When GeTi2O6 (C222) is calculated with MACE-MPA-0+D3(BJ) (machine-learned potential), the lowest optical phonon at the zone centre (negative if imaginary) is -67.83 cm⁻¹.

We ran PET-OMat-S (machine-learned potential) on rhombohedral calcium magnesium iron oxide CaMgFe4O8 (R3m, rhombohedral) and found that its lowest optical phonon at the zone centre (negative if imaginary) is 119.3 cm⁻¹.

When chalcopyrite AISe (+2% equibiaxial strain in (001)) is calculated with PET-OMat-S (machine-learned potential), the lowest optical phonon at the zone centre (negative if imaginary) is 29.69 cm⁻¹.

We ran PBE on cubic tungsten triselenide (Pm-3m, cubic) and found that its lowest optical phonon at the zone centre (negative if imaginary) is -54.78 cm⁻¹.

We ran SevenNet-l3i5 (machine-learned potential) on hexagonal Cd3PAs (P-6m2, hexagonal) and found that its lowest optical phonon at the zone centre (negative if imaginary) is -41.11 cm⁻¹.

When trigonal titanium tungsten nitride TiW5N6 (P-31m, trigonal) is calculated with PET-OMat-S (machine-learned potential), the lowest optical phonon at the zone centre (negative if imaginary) is 121.6 cm⁻¹.

When MgAgZn2 (Fm-3m) is calculated with PET-MAD-S 1.6 (machine-learned potential), the lowest optical phonon at the zone centre (negative if imaginary) is 117.0 cm⁻¹.

We ran PBEsol on hexagonal indium aluminum nitride InAlN2 (P-6m2, hexagonal) (in the GaAlN2 lattice) and found that its lowest optical phonon at the zone centre (negative if imaginary) is -374.8 cm⁻¹.